NdGaSb2 (C2221)
functional: DFT-PBEsol
full-QHA α_V/3 at 300 K (PBEsol): 13.1 10⁻⁶/K
absolute ratio of negative- to positive-Grüneisen mode contributions to thermal expansion at 300 K (PBEsol): 1 %

Zr3Nb2Si3N (P63/mcm)
functional: DFT-PBEsol
full-QHA α_V/3 at 300 K (PBEsol): 6.6 10⁻⁶/K
PBEsol percentage of the other modes' thermal expansion cancelled at 300 K by phonons that stiffen on expansion: 0.0 %